DFT results

compound  system  theory  remark  shortest distance from the molecule's Cl to the surface's Hf [Å]  shortest distance from the molecule's Hf to an inhibitor's S [Å]  height of the precursor's Hf above the undisturbed layer's top heavy atom [Å]  net Bader charge of the adsorbed molecule [e]
OH-covered m-HfO2(-111) (terminal hydroxyls: 2.3 nm⁻², bridging hydroxyls: 2.3 nm⁻²)  HfCl4 adsorbed on a full inhibitor layer of butanethiol (bound by BuSH + OH* → C4H9S* + H2O; 3.8 per nm²), supercell area of 1.31 nm²  r2SCAN+rVV10  it binds more strongly between the inhibitors  2.86  2.64  -2.3  -0.12